First-principles data

When triclinic C14H13BClF2N3O [P-1, no. 2] is calculated with r2SCAN+rVV10, the distance to the next valence band is 0.25 eV. When monoclinic zinc chromium oxide (ZnCrO4) [P21/c, no. 14] is calculated with r²SCAN, the distance to the next valence band is 0.00 eV. When orthorhombic thallium barium cerium fluoride (Tl2BaCeF8) [Pmmm, no. 47] is calculated with r²SCAN, the distance to the next valence band is 0.18 eV. We ran r²SCAN on monoclinic barium silver scandium sulfide (BaAgScS3) [P21/m, no. 11] and found that its distance to the next valence band is 0.35 eV.